Computed values

With DFT (LDA), we obtain for a sheet of TiZrNTe2 (space group R3m) (2 layers) a cleavage energy E$_{cl}$ of 0.23 J/m^2.

Calculations on the (11$\bar{2}$0) facet of ordered Cd$_{0.5}$Mg$_{0.5}$Te (space group P3m1) (t$_{film}$ = 9.1 Å) with DFT-r2SCAN yield a surface energy γ of 0.29 J/m^2.

With HSE06@PBE, we obtain for a free-standing 2D crystal of lead oxalate (PbC$_{2}$O$_{4}$) (space group P$\bar{1}$) (1-layer) a valence band maximum below the vacuum level of 6.96 eV.

With SevenNet-0 (machine-learned potential), we obtain for the (100) facet of monoclinic InGaO$_{3}$ (space group C2/m) (t$_{film}$ = 12.9 Å) a surface energy γ of 0.37 J/m^2.

Calculations on neutral antisite Ti on the Ni sublattice in TiNiSi$_{2}$ (space group Pmmn) (periodic cell with 32 atoms) with DFT-PBE yield an electronic density of states near the Fermi level (within about 0.4 eV) of 0.508 states/eV per atom.

Calculations on germanium (Ge) (space group P4$_{3}$2$_{1}$2) with DFT-HSE06 yield a calculated widest band gap in the vicinity of the Fermi level of 0.836 eV and a calculated occupied-unoccupied gap of 0.836 eV.

Calculations on the (001) facet of Ruddlesden-Popper barium orthoplumbate (space group I4/mmm) (t$_{film}$ = 13.3 Å) with PBE0@PBE yield an electron affinity χ of 2.13 eV.

Calculations on a free-standing 2D crystal of TiSn$_{4}$S$_{10}$ (space group C2/m) (1-layer) with PBE+D3(BJ) yield a valence band maximum below the vacuum level of 6.46 eV.

With optB88-vdW, we obtain for face-centered tetragonal indium an electronic density of states near the Fermi level (within about 0.2 eV) of 0.471 states/eV per atom and a Fermi-surface average of v$_{F}$ of 13.77 10⁵ m/s.

Calculations on the (0001) facet of GaAlO$_{3}$ (space group R$\bar{3}$) (t$_{film}$ = 8.8 Å) with DFT-PBEsol yield a surface energy γ of 1.12 J/m^2.

Calculations on the (100) surface of D023 ZrAl3 (space group I4/mmm) (8.0 Å film) with DFT-PBEsol yield an average nearest-neighbor distance of 2.813 Å, a film thickness t from the outermost nuclear positions of 6.289 Å and a shortest interatomic distance of 2.774 Å.

With revPBE, we obtain for the (11$\bar{2}$0) facet of thallium arsenic selenide (Tl$_{3}$AsSe$_{3}$) (space group R3m) (t$_{film}$ = 4.9 Å) (remark: doubtful: it includes the strain energy of another functional's geometry) a surface energy γ of 0.02 J/m^2.